CuAu-I ordered InGaAs2 in P-4m2, Be on Ga's site next to S on As's site, In and Ga in alternate (001) planes (the real alloy is mostly random), charge 0, atom: Be with 1 S at 2.31 Å and 3 As at 2.31 to 2.32 Å, part of the defect
functional: HSE06 ΔSCF on r2SCAN geometries
remark: such values missed their lab check, which had only other elements; one k-point can split like atoms by about 0.3 eV
core-level Be 1s binding-energy shift (relative to Be on Ga's site at charge -1): 0.79 eV

AlN, Be(Al)–Hᵢ center, charge 0, atom: Be with 3 N at 1.72 Å and 3 Al at 2.59 Å, part of the defect
functional: r2SCAN ΔSCF
remark: such values missed their lab check, which had only other elements
core-level Be 1s binding-energy shift (relative to Be on Al's site at charge -1): 0.85 eV

wurtzite BeO, Li(Be) defect, charge -1, atom: Be with 4 O at 1.58 to 1.67 Å, 2.7 Å from the defect
functional: PBEsol ΔSCF on r2SCAN geometries
remark: such values missed their lab check, which had only other elements
core-level Be 1s binding-energy shift (relative to the perfect crystal): -0.80 eV

GaN, Be(Ga)–Si(Ga) center, charge 0, atom: Be with 4 N at 1.77 to 2.02 Å, part of the defect
functional: HSE06 ΔSCF on r2SCAN geometries
remark: such values missed their lab check, which had only other elements
core-level Be 1s binding-energy shift (relative to Be on Ga's site at charge -1): 0.63 eV

GaAs, Be(Ga)–Si(Ga) center, charge 0, atom: Be with 4 As at 2.28 to 2.34 Å, part of the defect
functional: HSE06 ΔSCF on r2SCAN geometries
remark: such values missed their lab check, which had only other elements; one k-point can split like atoms by about 0.3 eV
core-level Be 1s binding-energy shift (relative to Be on Ga's site at charge -1): 0.31 eV

h-BN in P63/mmc, Be on B's site next to a vacancy of N, at the measured lattice, charge 0, atom: Be with 2 N at 1.56 Å, part of the defect
functional: PBEsol ΔSCF on r2SCAN geometries
remark: such values missed their lab check, which had only other elements
core-level Be 1s binding-energy shift (relative to Be on B's site at charge -1): 2.74 eV